Calculated properties

r²SCAN+rVV10 run on β-Si3N4(10-10) termination carrying 4.5 NH2 + 4.5 NH per nm², surface N atom (bonded to 2 H and Si, and to Zn of the adsorbate; donating 2 H bonds to N; level with the adsorbate-free surface's top heavy atom) beside intact adsorbed ZnEt2, coverage 0.76 per nm² finished: r(N-H) = 1.02 Å, r(N-Si) = 1.76 Å, N–Zn(ads) bond length = 2.16 Å, H-to-acceptor separation in the shortest hydrogen bond donated to nitrogen = 1.98 Å
r²SCAN+rVV10 run on hydroxylated α-cristobalite SiO2(101) (single silanols, 4.9 OH/nm²), N atom (in C4H12NO3Si; bonded to H, C and Si; accepting an H bond from O, donating an H bond to O) of the adsorbed product of the step O-SiH2(NHtBu)* + O3 → O-SiH(NHtBu)(OOOH)* (earlier: SiH2(NHtBu)2 binds at O-H and loses NHtBu as tBuNH2), coverage 0.61 per nm² (remark: the product may have lower forms) finished: r(N-H) = 1.02 Å, r(N-C) = 1.50 Å, r(N-Si) = 1.74 Å, H···A hydrogen-bond length (accepted from O) = 1.62 Å, d(H···O) of the donated H-bond = 2.05 Å, z − z(top heavy atom of the adsorbate-free surface) = 1.2 Å
r²SCAN+rVV10 run on bare Mo(110), N atom (in C8H21N2Si; bonded to H, C and Si, and to Mo of the surface; one of 2 alike) of reacted SiH2(NHtBu)2 (split into C8H21N2Si (on Mo) and H (on Mo)), coverage 0.65 per nm² (remark: other products may be lower) finished: r(N-H) = 1.02 Å, r(N-C) = 1.50 Å, r(N-Si) = 1.80 Å, interatomic distance of the N-Mo bond (adsorbate to substrate) = 2.53 Å, z − z(top heavy atom of the adsorbate-free surface) = 2.6 Å
r²SCAN+rVV10 run on bare r-TiO2(110) (rutile phase), N atom (in NH2; bonded to 2 H, and to Ti of the surface; accepting an H bond from O) of the adsorbed product of the step NH3 → NH2* + H* (NH3 dissociates at a bond to H), coverage 0.87 per nm² (remark: the product may have lower forms) finished: r(N-H) = 1.01 Å, interatomic distance of the N-Ti bond (adsorbate to substrate) = 1.92 Å, H···A hydrogen-bond length (accepted from O) = 2.00 Å, z − z(top heavy atom of the adsorbate-free surface) = 0.9 Å